Computed values

wurtzite SiC, started as wurtzite
functional: GFN1-xTB (tight binding)
energy relative to the P3m1 phase: 28.67 meV per atom